Calculated properties

| Crystal | Space group | System | Method | Remark | Result |
|---|---|---|---|---|---|
| gas-phase reaction Al(CH3CH(CH3)O)(CH3)2 + SiH(OSiH3)3 → Al(Si(OSiH3)3)(CH3)2 + CH3CH(CH3)OH | - | second reactant: a molecular model of a hydride; surface modeled: silica | transition-state theory with Eckart tunneling on PW6B95-D3(BJ)//ωB97X-D3(BJ) | not checked against measurements; another of the model's groups binds in the highest saddle, which may lie too low | base-10 logarithm of the limiting high-pressure rate constant k_∞ in cm³ molecule⁻¹ s⁻¹ at 100 °C -32.1; base-10 logarithm of the limiting high-pressure rate constant k_∞ in cm³ molecule⁻¹ s⁻¹ at 200 °C -28.8; base-10 logarithm of the limiting high-pressure rate constant k_∞ in cm³ molecule⁻¹ s⁻¹ at 300 °C -26.6; base-10 logarithm of the limiting high-pressure rate constant k_∞ in cm³ molecule⁻¹ s⁻¹ at 400 °C -25.0 |
| Si0.5Ge0.5(100)-(2×1), one H on each dimer atom, with 6.5 H nm⁻² subsequently substituted by F | - | removal of one surface atom as SiF4(g), 1.23 nm² cell | r2SCAN+rVV10 | not checked against measurements; a rebuilt layer, which a real surface needn't reach; an upper bound; one random arrangement of the alloy | E_removal (easiest site found, any ligands from the surface) 1.75 eV |
| isolated neutral Ca–Br diatomic system | - | lowest electronic state found, relative to the separate atoms | scalar-relativistic Hartree-Fock | not checked against measurements | V(r = 2 Å) 0.593 eV; V(r = 2.2 Å) -1.858 eV |
| zinc-blende GaAs | - | Pt_Ga, net spin 2 μB at charge +1 and 3 μB at charge 0 | DD-r2SCAN | the spin is unsure | (0/+1) donor level above the valence band 0.23 eV; (0/+1) donor level below the conduction band 1.11 eV |
| gas-phase dissociative electron attachment e⁻ + SiMe(SiH3) → SiMe⁻ + SiH3 | - | - | ωB97M-V//ωB97X-D3(BJ) | not checked against measurements | thermochemical threshold E_th(0 K) 1.93 eV |
| the aqueous conversion of [TiO(C2H4NO2)(OH)3(H2O)]²⁻ (distorted octahedral, singlet, ligand bound by 1 amine N) to [TiO(C2H4NO2)(OH)3]²⁻ (trigonal bipyramidal, singlet, ligand bound by 1 amine N) | - | balanced by liquid water; ligand, in any protonation state: glycinate | LC-ωPBE-D3(BJ)/SMD//B3LYP-D4 with no outer waters | not checked against measurements | ΔG⦵ at 25 °C -14.2 kJ/mol |
| Cu4CsSe3 | P4/mmm | r2SCAN structure | LAK + Boltzmann transport with a constant mean free path | not checked against measurements | three-axis average of the transverse orbital MR at a field-mean free path product of 100 T nm 0.96 %; three-axis average of the transverse orbital MR at a field-mean free path product of 1000 T nm 29 %; longitudinal orbital magnetoresistance Δρ/ρ at Bℓ = 100 T nm, averaged over three axes 0.20 %; longitudinal orbital magnetoresistance Δρ/ρ at Bℓ = 1000 T nm, averaged over three axes 2.9 % |
| model ruthenium native oxide, disordered RuO2 on Ru(0001), OH density 3.8 per nm² | - | reaction O-H* + HfCl4 → O-HfCl3* + HCl, 1.57 nm² cell, gas at 10 Pa | transition-state theory on optB88-vdW//r2SCAN+rVV10 | r2SCAN+rVV10 missed its lab check on sticking probabilities; a structure isn't fully relaxed; includes a change of the surface's moments; its electronic state is in doubt; one patch of a glass that a learned potential made; with estimated vibrations | Arrhenius activation energy of the reaction from the adsorbed state at 250 °C 0.98 eV; log10 of the rate constant from the adsorbed state in s⁻¹ at 250 °C 2.4 |
| Rh_i in amorphous Ta50N32O18 | - | relaxed from the largest voids, mean over sites | r2SCAN | a learned potential made the glass | q_Bader(Rh) at the lowest-barrier saddle point -0.63 e; volume assigned to rhodium by Bader partitioning at the transition state of the lowest-activation-energy hop 19.9 Å3; Rh magmom at the transition state of the easiest hop 0.0 μ_B; Rh nearest-neighbor distance in the transition state of the easiest hop 2.11 Å |
| gaseous NHEt | - | name: ethylaminyl radical | B2GP-PLYP-D3(BJ)//ωB97X-D3(BJ) | not checked against measurements | ionisation energy (vertical) 10.28 eV; adiabatic ionization energy (rearranged cation) 5.31 eV; vertical electron affinity 0.36 eV; E(neutral) − E(anion) at the anion's equilibrium geometry 0.56 eV |
| polar orthorhombic (Pca21) HfO2 with Ti on 6.25% of the cation sites | - | (111) film at +3% biaxial strain, one quasi-random Hf30Ti2O64 cell, uniform polarization reversal with the polar and spacer layers swapping roles | r2SCAN+rVV10 | not checked against measurements | energy barrier for polarization reversal 26.3 meV per formula unit; E_reversed − E_initial (dopants fixed in place) 0.0 meV per formula unit; P_s along c (ΔP/2) 38.9 μC cm⁻²; spontaneous polarisation normal to the film surface, P_s,⊥ 22.0 μC cm⁻² |
| TiZrPb2O6 | R3m | Al_Ti | r2SCAN with HSE06 band edges + a polaron self-interaction correction | such peaks were too low in GaN; this method missed its lab check on levels | PL peak position for radiative electron capture by the 0 charge state 2.61 eV |
| gaseous WCl(OH) | - | name: chloro(hydroxo)tungsten | PBE0-D3(BJ)//ωB97X-D3(BJ) | not checked against measurements | E(neutral) − E(anion) at the anion's equilibrium geometry 1.42 eV |
| a-InGaZnO (In:Ga:Zn = 2:2:1) | - | Ga atom (bonded to 5 O at 1.84 to 2.11 Å), defect-free, quenched sample 5 | r2SCAN | such values missed their lab check; a learned potential made the glass; the sign means little, as η is near 1 | gallium-71 quadrupolar coupling C_Q 27.4 MHz; asymmetry parameter of the nuclear quadrupole interaction 0.98 |
| gaseous Al(allyl)Me2 | - | name: (allyl)dimethylaluminium | binary-encounter-Bethe (BEB) theory on Hartree-Fock orbitals with an ωB97M-V threshold | not checked against measurements | k_ion (Maxwellian electrons, k_BT = 2 eV) 5.2e-16 m³/s; k_ion (Maxwellian electrons, k_BT = 3 eV) 3.8e-15 m³/s; k_ion (Maxwellian electrons, k_BT = 5 eV) 2.3e-14 m³/s; k_ion (Maxwellian electrons, k_BT = 10 eV) 1.2e-13 m³/s |
| 4H-SiC | P63mc | interstitial Ag, net spin 1 μB at charge 0 and 0 μB at charge -1, in a metastable form at charge 0 | DD-r2SCAN | one charge is never the lowest (negative U); such values missed their lab check | structural relaxation energy of the q = 0 state from the atomic positions of the q = -1 state 0.46 eV; Huang–Rhys factor in charge state 0, starting from the geometry of charge state -1 7.6; effective vibrational energy ħΩ of the charge 0 state along the 0/-1 configuration coordinate 55 meV; structural relaxation energy of the q = -1 state from the atomic positions of the q = 0 state 0.43 eV; Huang–Rhys factor in charge state -1, starting from the geometry of charge state 0 6.8; effective vibrational energy ħΩ of the charge -1 state along the 0/-1 configuration coordinate 56 meV |
| N/Ti-terminated TiN(100) with adsorbed CH3CH2CH3 | - | - | rev-vdW-DF2 | - | r(C–C) within the adsorbate 1.52 Å |
| the reaction SiH3OC(CH3)(CHC(CH3)(O))* → acac* + SiH3* on Sc/Si-terminated ScSi(010) (axes c < a < b) | - | acac: acetylacetonate | r2SCAN+rVV10//rev-vdW-DF2 | the same calculation in rev-vdW-DF2 missed its lab check; the program warned about an electronic state; it probably has a faster way to split | E_TS relative to the gas-phase reactant -3.35 eV |
| sapphire (Al2O3) | - | C_Al, neutral, 1 unpaired electron, C relaxed off the site, 1e20 defects/cm³ | HSE06 (partly with r2SCAN force constants) + T-matrix and Boltzmann transport | the same calculation in r2SCAN missed its lab check; leaves out scattering by the defect's spin or reorientation | 300 K lattice thermal conductivity k_⊥c 31.0 W/m-K; lattice thermal conductivity along the c axis at 300 K 31.8 W/m-K |
| pristine rhodium (111) substrate | - | C atom (bonded to 2 O and C) of intact adsorbed EtCOOH, coverage 1.01 per nm² | PBEsol ΔSCF on r2SCAN+rVV10 geometries | not checked against measurements | C 1s binding energy plus adsorbate-free surface work function, minus the 1s binding energy of C bonded to 2 O and C in gaseous propionic acid -2.10 eV |
| GaN with dual cation substitution by Zn (16.7%) and Hf (16.7%) in the layered-hexagonal (h-BN-type) phase, layers held planar | - | stress-free, one quasi-random Ga32Zn8Hf8N48 cell | LDA | not checked against measurements | a lattice parameter 3.364 Å; c lattice parameter 4.637 Å |
| the reaction Al(CH3)I2* → Al(CH3)I* + I* on Al-terminated Al3Ta(110) | - | - | harmonic transition-state theory on RPBE//rev-vdW-DF2 | - | base-10 logarithm of the forward reaction rate constant in s⁻¹ at 200 °C 10.0; base-10 logarithm of the forward reaction rate constant in s⁻¹ at 300 °C 10.5; base-10 logarithm of the forward reaction rate constant in s⁻¹ at 400 °C 10.8; common logarithm of the rate constant of the back reaction in s⁻¹ per site, at 300 °C and unit coverages 11.1; base-10 logarithm of the reactive sticking coefficient at 300 °C 0.0 |
| non-crystalline Ga2O3 | - | O atom (neighbours Ga at 1.86 Å (which has 5 O), Ga at 1.90 Å (5 O), Ga at 1.91 Å (4 O)), defect-free, quenched sample 1, 1 eV broadening, energy scale calibrated to ZnO's measured peak | LAK with a full core hole on r2SCAN geometries | not checked against measurements; a learned potential made the glass | O K-edge absorption cross section at the 1st of 3 peaks 1.41 Mb; cross section at the 2nd of 3 maxima in the O K-edge NEXAFS 0.77 Mb; maximum cross-section of the 3rd of 3 peaks in the O K-edge absorption spectrum 0.75 Mb |
| bare Cu(111) | - | reaction iPrOH → C3H7O* + H* (by C-H scission; iPrOH = isopropanol), 0.88 nm² cell | rev-vdW-DF2//r2SCAN+rVV10 | r2SCAN+rVV10 missed its lab check on barriers; a structure isn't fully relaxed | activation barrier relative to the adsorbed state 1.34 eV; saddle-point energy relative to the isolated reactants 0.82 eV |
| Cu on Al(110) in pseudomorphic registry | - | - | PBEsol | the same calculation in r2SCAN+rVV10 missed its lab check on wetting; two layers have merged into one denser, buckled layer; includes a change of the substrate itself | energy per atom to add ML 2, referenced to strain-free bulk metal 0.41 eV |
| wurtzite GaN | P6_3mc | N_i, charge -1, Cs symmetry, local vibrational mode: the highest of 5, mainly a stretch of N-N | RPBE at r2SCAN's lattice | - | harmonic wavenumber 1061 cm⁻¹ |
| gas-phase reaction SiMe2(NMe2)2 + H2O → SiMe2(NMe2)(OH) + HNMe2 | - | - | ωB97M-V//PBE0-D3(BJ) | not checked against measurements; the barrier from the reactants' complex may be much higher | enthalpy of activation at 298 K (one step, relative to separated reactants) 82.5 kJ/mol; activation Gibbs energy ΔG‡ at 298 K and 1 bar for a single step, with separated reactants as the zero of energy 131 kJ/mol; activation Gibbs energy ΔG‡ at 500 K and 1 bar for a single step, with separated reactants as the zero of energy 164 kJ/mol; activation Gibbs energy ΔG‡ at 700 K and 1 bar for a single step, with separated reactants as the zero of energy 196 kJ/mol |
| the aqueous oxidation of the Ge-Ge bond of GeH2(GeH3)-GeH3 (a cluster model of germanium) by Cl2 | - | 3 further explicit waters, etchant at 1 mol/L, one-step oxidation | LC-ωPBE-D3(BJ)/SMD//B3LYP-D4 | this method missed its lab check; ωB97M-V's barriers for Ge and SiGe are far above those from measured etch rates | ΔG‡ at 25 °C (maximum rise in G from the reactants or any prior minimum) 120.2 kJ/mol; per-bond log10 TST rate (rate in s⁻¹) for 1 M etchant at T = 25 °C -8.3 |
| CuInP2S6-type monolayer of CuInP2Se6 at the transition state of uniform reversal with its dipole opposite to the polar form's | - | the polar form is taken with its dipole pointing up, in an applied vertical field D/ε0, positive upward, atoms held fixed | LDA | not checked against measurements | energy relative to its polar form at -2 V/nm 40.69 meV per 10-atom cell; energy relative to its polar form at -1 V/nm 47.81 meV per 10-atom cell; energy relative to its polar form at -0.4 V/nm 52.14 meV per 10-atom cell; energy relative to its polar form at 0 V/nm 55.05 meV per 10-atom cell; energy relative to its polar form at 0.4 V/nm 57.98 meV per 10-atom cell; energy relative to its polar form at 1 V/nm 62.41 meV per 10-atom cell |
| reactant-side complex on the gas-phase pathway from MoCl5 + cyclo[OSiH2OSiH2OSiH2OSiH2] to Mo(OSiH2OSiH2OSiH2OSiH2Cl)Cl4 | - | doublet; second reactant: a molecular model of a siloxane ring of four Si; surface modeled: silica | PBE0-D3(BJ)//ωB97X-D3(BJ) | not checked against measurements | ΔH_298 with respect to the isolated reactants -35.2 kJ/mol |
| GaN with dual cation substitution by Zn (16.7%) and Nb (8.33%) in the layered-hexagonal (h-BN-type) phase, layers held planar | - | stress-free, one quasi-random Ga36Zn8Nb4N48 cell | LDA | not checked against measurements | a lattice parameter 3.317 Å; c lattice parameter 4.643 Å |
| gas-phase reaction Al(CH3)ClF → AlF + CH3Cl | - | - | optB88-vdW//PBE0-D3(BJ) | the same calculation in ωB97M-V missed its lab check on main-group barriers; a bond opens before this saddle, over an unknown barrier | ΔH‡(298 K), single step 377.4 kJ/mol |